PBE+D3 gives a neutral gallium-on-indium antisite (site 2 of 2) in trigonal InGaAlP$_3$ (P3m1) (36-atom supercell, referenced to the pure elements) (remark: doubtful: it includes the strain energy of another functional's geometry) an E$_f$ of -0.52 eV.

PET-MAD-S 1.6 (machine-learned potential) predicts that a neutral native silicon interstitial in trigonal TaSiC$_2$ (P3m1) (36-atom supercell, referenced to the pure elements) has an E$_f$ of 2.19 eV.

LDA predicts that a neutral antimony-on-sulfur antisite in orthorhombic Sb$_2$SSeI$_2$ (Pmn2$_1$) (24-atom supercell, referenced to the pure elements) (remark: doubtful: it includes the strain energy of another functional's geometry) has an E$_f$ of 1.54 eV.

PBE+D3(BJ) gives a neutral germanium-site vacancy in rutile GeO$_2$ (Ge-rich limit, 24-atom supercell) (remark: doubtful: it includes the strain energy of another functional's geometry) an E$_f$ of 11.38 eV.

r2SCAN gives a neutral ruthenium-site vacancy in hexagonal MoRuN$_2$ (P6$_3$/mmc) (32-atom supercell, referenced to the pure elements) an E$_f$ of -2.83 eV.

PBEsol gives a neutral Cu interstitial in InGa5PAs5 (P3m1) (36-atom cell, from the pure elements) (remark: doubtful) an E$_f$ of 1.61 eV.

PBE gives a neutral arsenic-site vacancy (site 2 of 2) in orthorhombic Al$_4$PAs$_3$ (Amm2) (32-atom supercell, referenced to the pure elements) an E$_f$ of 3.91 eV.

revPBE predicts that a neutral tin-site vacancy in rhombohedral SnSi$_3$Ge$_4$ (R3m) (32-atom supercell, referenced to the pure elements) (remark: doubtful: it includes the strain energy of another functional's geometry) has an E$_f$ of 0.47 eV.